Ni3Al2 in P4/mbm, at 6 GPa / revTPSS / DOS within ~0.2 eV of EF: 0.539 states/eV per atom
Ta2HfS2Se4 in P3m1, no. 156, pressure: 3 GPa / EV93 / DOS within ~0.2 eV of EF: 0.555 states/eV per atom